Calculated properties

| formula | system | method | remark | segregation energy from a substitutional site in bulk Mo (negative if bound) (most stable site) [eV] |
|---|---|---|---|---|
| Ta at the Σ11 (332) symmetric tilt grain boundary about [1-10] in bcc Mo | one solute atom per 0.93 nm² | GGA-PBEsol | the same calculation in r2SCAN missed its lab check | -0.11 |